DFT results

HSE06 gives a tantalum atom occupying a titanium lattice site in rutile TiO2 (charge 0, spin 1/2, about C2v symmetry, nucleus: Ti with 6 O at 1.93 to 2.00 Å, 3.56 Å from the atom with the most spin, mean of 2 alike) (remark: hardly checked against measurements for such a metal; the defect's images may have set the spin's place; much of the isotropic part may be the PAW potential's error; the orbital term is left out, and may be large) an isotropic part of the ⁴⁷Ti hyperfine tensor of -2.53 MHz.